Simulation summary

When the aqueous oxidation of the Ge-Ge bond of GeH(GeH3)(SiH3)-GeH3 (a cluster model of SiGe) by peracetic acid (3 further explicit waters, etchant at 1 mol/L, one-step oxidation) is calculated with ωB97M-V/SMD//B3LYP-D4 (remark: this method missed its lab check; the change with temperature is unreliable; B3LYP-D4 and ωB97M-V disagree, so the saddle may be misplaced; probably too high, as this functional overestimates saddles with a long O-O bond; ωB97M-V's barriers for Ge and SiGe are far above those from measured etch rates), the overall free-energy barrier ΔG‡ (80 °C, largest climb from the reactants or any earlier minimum) is 163.8 kJ/mol and the log₁₀(k_TST/s⁻¹) per bond (80 °C, [etchant] = 1 M) is -11.4.
When the aqueous reaction in which a water molecule, assisted by H3PO4, cleaves the Si-F bond of Si(OH)3-F (3 further explicit waters, etchant at 1 mol/L, associative path) is calculated with ωB97M-V/SMD//B3LYP-D4 (remark: this method missed its lab check; the change with temperature is unreliable), the overall free-energy barrier ΔG‡ (80 °C, largest climb from the reactants or any earlier minimum) is 88.3 kJ/mol, the log₁₀(k_TST/s⁻¹) per bond (80 °C, [etchant] = 1 M) is -0.2, the overall free-energy barrier ΔG‡ (160 °C, largest climb from the reactants or any earlier minimum) is 105.7 kJ/mol and the log₁₀(k_TST/s⁻¹) per bond (160 °C, [etchant] = 1 M) is 0.2.
We ran ωB97M-V/SMD//B3LYP-D4 on the acid hydrolysis of the Si-N bond in the silicon oxynitride cluster model Si(OSiH3)3-NHSiH3 by aqueous H3O⁺ (3 further explicit waters, etchant at 1 mol/L, associative path) (remark: this method missed its lab check; the change with temperature is unreliable; ωB97M-V's Si-N barriers are far below those from measured etch rates) and found that its overall free-energy barrier ΔG‡ (80 °C, largest climb from the reactants or any earlier minimum) is 64.3 kJ/mol, its log₁₀(k_TST/s⁻¹) per bond (80 °C, [etchant] = 1 M) is 3.4, its overall free-energy barrier ΔG‡ (160 °C, largest climb from the reactants or any earlier minimum) is 80.2 kJ/mol and its log₁₀(k_TST/s⁻¹) per bond (160 °C, [etchant] = 1 M) is 3.3.
We ran ωB97M-V/SMD//B3LYP-D4 on the aqueous cleavage of the Sn-O bond of Sn(OH)3-OGa(OH)2(H2O) (a cluster model of an oxide of In, Ga, Zn or Sn, such as IGZO or ITO) by HCl (3 further explicit waters, etchant at 1 mol/L, its parts already together, a path on which the metal first binds the new group) (remark: this method missed its lab check; the change with temperature is unreliable; the metal has fewer neighbors than in many solids, so may react far more easily than its film; the metal may hold too few waters; ωB97M-V's barriers on metals are below measured ones; forms with a further bridge, which can be much lower, were left out) and found that its overall free-energy barrier ΔG‡ (80 °C, largest climb from the reactants or any earlier minimum) is 52.7 kJ/mol and its log₁₀(k_TST/s⁻¹) per bond (80 °C, [preassociated etchant] = 1 M) is 5.1.
We ran ωB97M-V/SMD//B3LYP-D4 on Y–O bond cleavage in YCl2(H2O)-OY(OH)2(H2O) (a cluster model of Y2O3) by OH⁻ in aqueous solution (3 further explicit waters, etchant at 1 mol/L, hydrolysis) (remark: this method missed its lab check; the change with temperature is unreliable; rough, as its top isn't a saddle; the metal has fewer neighbors than in many solids, so may react far more easily than its film; the metal may hold too few waters; ωB97M-V's barriers on metals are below measured ones; forms with a further bridge, which can be much lower, were left out) and found that its overall free-energy barrier ΔG‡ (80 °C, largest climb from the reactants or any earlier minimum) is 57.5 kJ/mol and its log₁₀(k_TST/s⁻¹) per bond (80 °C, [etchant] = 1 M) is 4.4.
We ran ωB97M-V/SMD//B3LYP-D4 on the aqueous cleavage of the Si-Br bond of SiH(SiH3)2-Br (a cluster model of silicon after a halogen's etch) by water (3 further explicit waters, in pure water, associative path) (remark: this method missed its lab check; the change with temperature is unreliable; rough, as its top isn't a saddle) and found that its overall free-energy barrier ΔG‡ (80 °C, largest climb from the reactants or any earlier minimum) is 30.6 kJ/mol, its log10 of the reaction rate per bond in 1/s from the Eyring equation for pure water at 80 °C is 8.3, its overall free-energy barrier ΔG‡ (160 °C, largest climb from the reactants or any earlier minimum) is 41.9 kJ/mol and its log10 of the reaction rate per bond in 1/s from the Eyring equation for pure water at 160 °C is 7.9.
When the aqueous cleavage of the Si-N bond of Si(NH2)2(OH)-NHSiH3 (a cluster model of silicon nitride) by NH2OH (by its O) (3 further explicit waters, etchant at 1 mol/L, associative path) is calculated with ωB97M-V/SMD//B3LYP-D4 (remark: this method missed its lab check; the change with temperature is unreliable; probably overstates the barrier, as another protonated group would leave first; ωB97M-V's Si-N barriers are far below those from measured etch rates), the overall free-energy barrier ΔG‡ (80 °C, largest climb from the reactants or any earlier minimum) is 70.7 kJ/mol and the log₁₀(k_TST/s⁻¹) per bond (80 °C, [etchant] = 1 M) is 2.4.
When HF-induced splitting of Ga(OH)2(H2O)-OGa(OH)2(H2O) (Ga2O3 model cluster) at its Ga–O bond with H3O⁺ as co-reactant under aqueous conditions (3 further explicit waters, etchant at 1 mol/L, its parts already together, a path on which the metal first binds the new group) is calculated with ωB97M-V/SMD//B3LYP-D4 (remark: this method missed its lab check; the change with temperature is unreliable; the metal has fewer neighbors than in many solids, so may react far more easily than its film; the metal may hold too few waters; ωB97M-V's barriers on metals are below measured ones; forms with a further bridge, which can be much lower, were left out), the overall free-energy barrier ΔG‡ (80 °C, largest climb from the reactants or any earlier minimum) is 51.8 kJ/mol and the log₁₀(k_TST/s⁻¹) per bond (80 °C, [preassociated etchant] = 1 M) is 5.2.
We ran ωB97M-V/SMD//B3LYP-D4 on Si–O bond rupture in Si(OH)3-OH on reaction with NH3 in aqueous medium (3 further explicit waters, etchant at 1 mol/L, associative path) (remark: this method missed its lab check; the change with temperature is unreliable) and found that its overall free-energy barrier ΔG‡ (80 °C, largest climb from the reactants or any earlier minimum) is 123.0 kJ/mol and its log₁₀(k_TST/s⁻¹) per bond (80 °C, [etchant] = 1 M) is -5.3.
When H3O⁺-mediated Si–O bond hydrolysis in Si(OSiH3)3–OH (SiO2 cluster model) in aqueous solution (3 further explicit waters, etchant at 1 mol/L, associative path) is calculated with ωB97M-V/SMD//B3LYP-D4 (remark: this method missed its lab check; the change with temperature is unreliable; probably too high, as the hydronium must stay beside the bond), the overall free-energy barrier ΔG‡ (80 °C, largest climb from the reactants or any earlier minimum) is 87.9 kJ/mol, the log₁₀(k_TST/s⁻¹) per bond (80 °C, [etchant] = 1 M) is -0.1, the overall free-energy barrier ΔG‡ (160 °C, largest climb from the reactants or any earlier minimum) is 102.9 kJ/mol and the log₁₀(k_TST/s⁻¹) per bond (160 °C, [etchant] = 1 M) is 0.5.
We ran ωB97M-V/SMD//B3LYP-D4 on the aqueous cleavage of the Si-N bond of Si(OH)2-NH in the ring Si(OH)2NH(SiH2NH)3 (a cluster model of silicon nitride) by HF with H3O⁺ (3 further explicit waters, etchant at 1 mol/L, its parts already together, associative path) (remark: this method missed its lab check; the change with temperature is unreliable; ωB97M-V's Si-N barriers are far below those from measured etch rates) and found that its overall free-energy barrier ΔG‡ (80 °C, largest climb from the reactants or any earlier minimum) is 39.4 kJ/mol and its log₁₀(k_TST/s⁻¹) per bond (80 °C, [preassociated etchant] = 1 M) is 7.0.
When the reaction Si(SiH3)(OH)2-SiH3 + NH2O⁻ (Si-Si cleavage, aqueous, Si cluster model) (3 further explicit waters, etchant at 1 mol/L, associative path) is calculated with ωB97M-V/SMD//B3LYP-D4 (remark: this method missed its lab check; the change with temperature is unreliable), the overall free-energy barrier ΔG‡ (80 °C, largest climb from the reactants or any earlier minimum) is 33.3 kJ/mol and the log₁₀(k_TST/s⁻¹) per bond (80 °C, [etchant] = 1 M) is 7.9.
We ran ωB97M-V/SMD//B3LYP-D4 on the aqueous cleavage of the Si-H bond of SiH-H on an edge of a ten-atom cage cut from silicon and capped with H, as on a (100) face (a cluster model of silicon) by water (3 further explicit waters, in pure water, direct path with no adduct) (remark: this method missed its lab check; the change with temperature is unreliable) and found that its overall free-energy barrier ΔG‡ (80 °C, largest climb from the reactants or any earlier minimum) is 143.9 kJ/mol, its log10 of the reaction rate per bond in 1/s from the Eyring equation for pure water at 80 °C is -8.4, its overall free-energy barrier ΔG‡ (160 °C, largest climb from the reactants or any earlier minimum) is 158.5 kJ/mol and its log10 of the reaction rate per bond in 1/s from the Eyring equation for pure water at 160 °C is -6.2.
We ran ωB97M-V/SMD//B3LYP-D4 on the scission of the Si-N bond of Si(NH2)3-NHSiF3 (a Si3N4 model cluster) by OH⁻ in aqueous solution (3 further explicit waters, etchant at 1 mol/L, associative path) (remark: this method missed its lab check; the change with temperature is unreliable; ωB97M-V's Si-N barriers are far below those from measured etch rates) and found that its overall free-energy barrier ΔG‡ (80 °C, largest climb from the reactants or any earlier minimum) is 80.5 kJ/mol and its log₁₀(k_TST/s⁻¹) per bond (80 °C, [etchant] = 1 M) is 1.0.
When hydrolytic cleavage of the gallium–nitrogen bond of the GaN model compound Ga(OH)2(H2O)-NHGa(OH)2(H2O) facilitated by aqueous NH3 (3 further explicit waters, etchant at 1 mol/L, hydrolysis) is calculated with ωB97M-V/SMD//B3LYP-D4 (remark: this method missed its lab check; the change with temperature is unreliable; the metal has fewer neighbors than in many solids, so may react far more easily than its film; the metal may hold too few waters; ωB97M-V's barriers on metals are below measured ones; forms with a further bridge, which can be much lower, were left out), the overall free-energy barrier ΔG‡ (80 °C, largest climb from the reactants or any earlier minimum) is 65.8 kJ/mol and the log₁₀(k_TST/s⁻¹) per bond (80 °C, [etchant] = 1 M) is 3.1.
When Ge-Ge scission by OH⁻(aq) (Ge model cluster: Ge(GeH3)3-GeH3) (3 further explicit waters, etchant at 1 mol/L, direct path with no adduct) is calculated with ωB97M-V/SMD//B3LYP-D4 (remark: this method missed its lab check; the change with temperature is unreliable; ωB97M-V's barriers for Ge and SiGe are far above those from measured etch rates), the overall free-energy barrier ΔG‡ (80 °C, largest climb from the reactants or any earlier minimum) is 131.7 kJ/mol and the log₁₀(k_TST/s⁻¹) per bond (80 °C, [etchant] = 1 M) is -6.6.